First-principles data

At the DFT (r2SCAN) level, HgMg3S4 (space group Pmn21, no. 31) shows a mean on site force constant (Mg) of 111 N/m, a mean on site force constant (Hg) of 70 N/m and a mean on site force constant (S) of 123 N/m. According to DFT (r2SCAN), Li3KB4O8 (space group R-3, no. 148) has a mean on site force constant (K) of 54 N/m, a mean on site force constant (Li) of 72 N/m, a mean on site force constant (B) of 592 N/m and a mean on site force constant (O) of 392 N/m.